Task: estimate the TASK result for substitutional titanium (Ti_Al) near the interface in an amorphous Al₂O₃-on-InGaZnO₄ stack, both layers amorphous (1.3 Å into the amorphous Al2O3 from interface 1) (remark: one site in one model; shallow levels aren't counted).
Answer: stable defect charge from VBM to CBM of amorphous InGaZnO₄ 1 e

Q: What does r2SCAN meta-GGA give for Mg_Ga with added H near the a-SiO₂/a-InGaZnO₄ interface (2.7 Å into the amorphous InGaZnO4 from interface 1) (remark: one site in one model; shallow levels aren't counted)?
A: The stable defect charge from VBM to CBM of amorphous InGaZnO₄ is 0.00 e.